Computed values

With r2SCAN meta-GGA, we obtain for ordered In₀.₂₅Al₀.₇₅Sb(11-20) (R3m, no. 160) (4.4 Å film) an electron affinity of 3.65 eV.

With HISS, we obtain for Ni₂Cu(001) (I4₁/amd, no. 141) (15.7 Å film) a computed band gap of 0.00 eV.

With PET-OMat-S (machine-learned potential), we obtain for Ir₄Ni₅ (I4/mmm, no. 139) (remark: without LO-TO splitting) a highest zone-center phonon frequency of 240 cm-1.

With DFT (PBEsol), we obtain for a neutral vacancy on the zirconium sublattice in ordered Hf₀.₅Zr₀.₅AuGe₂ (P4mm, no. 99) (32-atom cell, from the pure elements) a formation energy of 3.38 eV.

With DFT (PBEsol), we obtain for ordered CdS₀.₂Se₀.₂Te₀.₆(010) (Cm, no. 8) (8.9 Å film) an electron affinity of 4.04 eV.

Calculations on a sheet of CrSCl (Pmmn) (2 layers) with HLE17 yield an ionization energy of 8.57 eV.

With r²SCAN+rVV10, we obtain for CsTaAs₂O₈ (C2/m, no. 12) a volume of 17.2 Å³/atom.

Calculations on LaO₂(100) (Immm, no. 71) (11.1 Å film) with HSE06 hybrid DFT yield a computed smallest direct gap of 2.530 eV.

With TASK, we obtain for cadmium sulfide(11-20) (R3m, no. 160) (4.1 Å film) a computed smallest direct gap of 3.685 eV. Experimentally, bulk CdS (P63mc) has a band gap of 2.4 eV (295 K).

With r2SCAN meta-GGA, we obtain for a fluorine-on-oxygen substitution (1-fold site) in rubidium indium molybdate (P-3m1, no. 164) (1 in 24) a net spin moment of the cell of 1 μB.

With r2SCAN meta-GGA, we obtain for Ti2WB2 (P4/mbm) a volume of 11.5 Å³/atom.

With optPBE-vdW, we obtain for a copper-on-hafnium substitution in B1 hafnium nitride (1 in 27) (remark: doubtful) a substitution energy of 3.46 eV.

With r2SCAN meta-GGA, we obtain for ScNiAlN(100) (P4/nmm, no. 129) (8.3 Å film) a density of states within about 0.2 eV of the Fermi level of 0.503 states/eV per atom.

Calculations on a carbon-on-nitrogen substitution (site 1 of 3) in ZrNb₅N₆ (P-6m2, no. 187) (1 in 24) with DFT (PBEsol) yield a density of states within about 0.4 eV of the Fermi level of 0.261 states/eV per atom.

With PBEsol+DMFT, we obtain for an antimony-on-titanium substitution in AgCrTiS₄ (I2₁2₁2₁, no. 24) (1 in 4) a largest lasting moment of a d shell in the paramagnet of 3.079 μB and a largest instantaneous moment of a d shell of 3.304 μB.

With r2SCAN meta-GGA, we obtain for antimony on a lattice site (14-fold site) in chromium (Pm-3n, no. 223) (1 in 32) a lattice constant a of 4.543 Å, a mean distance from the doped site to its 14 nearest neighbours of 2.703 Å and a change in volume per atom of 2.258 %.